{"formula": "sodium cadmium phosphate (NaCdPO4)", "sg": "I-4", "xc": "PBEsol", "lowest zone-centre optic mode frequency (negative when imaginary) [cm⁻¹]": 102.2, "average high-frequency dielectric constant": 2.603, "mean long-wavelength refractive index": 1.613, "optical anisotropy Δn (n_e − n_o)": 0.005}
{"formula": "Zr3MoCu2", "sg": "P4/mmm", "xc": "PBEsol", "average DOS within approximately ±0.2 eV of the Fermi level [states/eV per atom]": 1.097, "VRH shear modulus G [GPa]": 36.86, "E_VRH [GPa]": 101.4, "C11 [GPa]": 186.7, "C12 [GPa]": 122.3, "C13 [GPa]": 111.5}